Formula & Symmetry & Case & Theory & Remark & Step-induced dipole moment μ per edge repeat (μ > 0 lowers the work function) [D] \\
\hline
cobalt disilicide (CoSi₂) & - & B step edge (close-packed, triangular microfacet) on the (111) face, C1 (fluorite) structure, non-reconstructed stepped (221) surface, whole Si-Co-Si sandwich outermost, stoichiometric one-layer steps between 10.8 Å terraces, energetically most favourable edge in PBEsol halfway between the chemical potential limits, edge coordination down to 6 at Co & RPBE on rescaled PBEsol geometries & rough, as it depends on the slab's thickness; such dipoles came out smaller than the few measured ones & 0.154 \\
NiAl & Pm-3m & step along [010] on the Al-ended (100) surface, unreconstructed, one layer high, from the vicinal (201) surface with terraces 5.7 Å wide, second lowest-energy edge termination in PBEsol at midway chemical potentials, whose least coordinated atom is Al with 6 neighbours, with 0.5 more Al atoms per period than the crystal and its terraces would have & DFT-PBEsol & such dipoles came out smaller than the few measured ones & -0.197 \\
ruthenium monoaluminide (RuAl) & Pm3̄m & surface step running in the [011] direction on the (100) facet with aluminum termination, from the stepped (5 1̄ 1) surface with 10.5 Å wide terraces, stoichiometric unreconstructed steps one layer high, edge termination most favoured by PBEsol at the middle of the chemical potential range, with 6-coordinate Al as its most undercoordinated atom & DFT-PBEsol & such dipoles came out smaller than the few measured ones & -0.710 \\
copper (Cu) & Fm3̄m & [010]-oriented step edge on the (100) face, non-reconstructed (401) vicinal slab, 1 ML step height, 7.1 Å terrace width & DFT-PBEsol & such dipoles came out smaller than the few measured ones & 0.106 \\
NiSi2 & - & B step (close-packed, with a triangular microfacet) on the (111) surface, fluorite structure, unreconstructed, terrace ending in a whole Si-Ni-Si layer, one layer high, from the vicinal (553) surface with terraces 14.3 Å wide, lowest-energy edge termination in PBEsol at midway chemical potentials, whose least coordinated atom is Ni with 6 neighbours, stoichiometric & LDA on rescaled PBEsol geometries & rough, as it depends on the slab's thickness; such dipoles came out smaller than the few measured ones & -0.156 \\
molybdenum (Mo) & Im3̄m & [11̄0]-oriented step edge on the (110) face, non-reconstructed (3 3 2̄) vicinal slab, 1 ML step height, 4.7 Å terrace width & r²SCAN+rVV10 on rescaled PBEsol geometries & such dipoles came out smaller than the few measured ones & 0.375 \\
TiN & Fm-3m & B step (close-packed, with a triangular microfacet) on the N-ended (111) surface, unreconstructed, one layer high, from the vicinal (332) surface with terraces 13.8 Å wide, second lowest-energy edge termination in PBEsol at midway chemical potentials, whose least coordinated atom is N with 2 neighbours, with 0.33 more N atoms per period than the crystal and its terraces would have & RPBE on rescaled PBEsol geometries & such dipoles came out smaller than the few measured ones & -0.149 \\
moly disilicide (MoSi₂) & - & [11̄1]-oriented step edge on the (110) face, C11b structure, unreconstructed, one layer high, from the vicinal (4 3 -1) surface with terraces 13.7 Å wide, third lowest-energy edge termination in PBEsol at midway chemical potentials, whose least coordinated atom is Mo with 5 neighbours, with 1 fewer Si atom per period than the crystal and its terraces would have & LDA on rescaled PBEsol geometries & such dipoles came out smaller than the few measured ones & 0.423 \\